DFT (LDA) run on BrF₃ (Cmc2₁, #36) (remark: doubtful: it relaxed to a cell whose proportions differ from the given one's by over 8%) finished: computed band gap = 1.91 eV
GW (G0W0@PBE) run on Mg3H4O5 (P-3m1) finished: computed band gap = 6.59 eV
DFT-r2SCAN run on Li2RhGa (F-43m) finished: computed band gap = 0.00 eV
HSE06@PBE run on O₆Si₂SnZn (C2/c, #15), under biaxial strain of +2.25% in the (100) plane, other dimensions fixed finished: computed band gap = 4.30 eV
DFT-HSE06 run on Ni₃Pd₃Rb₄S₈ (C2, #5), (001)-plane biaxial strain: +2% finished: computed band gap = 2.33 eV
PBE0@PBE run on GaInS₂, isolated sheet finished: computed band gap = 3.57 eV
DFT-PBE run on L12 Cu₃Pd, (001)-plane biaxial strain: -3% finished: computed band gap = 0.00 eV [experiment: unstrained Cu3Pd (Fm-3m): band gap 0 eV (a metal, no gap)]
DFT-PBEsol run on Cu₂Li₂MoS₄ (I4̄2m, #121) finished: computed band gap = 0.00 eV
TPSS run on O₄TiW (Cmmm, #65), (010)-plane biaxial strain: +2% finished: computed band gap = 0.00 eV
B3LYP run on As₂Zn₃ (Ia3̄, #206), (001)-plane biaxial strain: -2% (remark: doubtful: the step to a band edge, which was taken from another method's bands, may not hold here) finished: computed band gap = 0.74 eV [experiment: unstrained As2Zn3 (α): band gap 0.93 eV (298 K)]
WC run on CSnTi₂ MAX phase finished: computed band gap = 0.00 eV
PBE0@PBE run on K2SbNbO6 (Pm), +3% shear strain between [100] and [010] finished: computed band gap = 3.21 eV
rev-vdW-DF2 run on F₆SiTl₂ (Fm3̄m, #225), under biaxial strain of -3% in the (111) plane, other dimensions fixed finished: computed band gap = 4.75 eV
DFT-HSE06 run on CdMgO₃Sn (Pmm2, #25), P = 12 GPa finished: computed band gap = 1.01 eV
DFT-HSE06 run on rock-salt CaS, (111)-plane biaxial strain: -1.2% finished: computed band gap = 3.38 eV [experiment: unstrained CaS (Fm-3m): band gap 4.41 eV]
DFT-r2SCAN run on CuInC2O6 (R-3) finished: computed band gap = 0.66 eV